DFT results

Within DFT (PBEsol), the F$_{O}$ defect (site 1 of 2) in six-layer hexagonal RuBaO$_{3}$ (sublattice concentration 1/18) is found to have a DOS within ~0.4 eV of E$_{F}$ of 0.640 states/eV per atom.
Within DFT (PBEsol), the (11$\bar{2}$0) surface of MoVN$_{2}$ [P$\bar{6}$m2] (4.2 Å thin film) is found to have a surface energy per unit area of 3.03 J/m2.